compound & space group & system & functional & result \\
\hline
calcium carbide & Pa-3 & temperature: 600, bands: hse06, doping: 21 & Boltzmann transport with scattering in proportion to the density of states (r²SCAN's bands fitted to HSE06's, with spin-orbit coupling) & Seebeck coefficient with 10²¹ electrons per cm³ at 600 K, with scattering in proportion to the density of states -51 μV/K; Seebeck coefficient with 10²¹ holes per cm³ at 600 K, with scattering in proportion to the density of states 225 μV/K \\
glaserite-type Cs1.5Na0.5MoO4 & - & - & hybrid DFT (HSE06) & calculated band gap 6.06 eV \\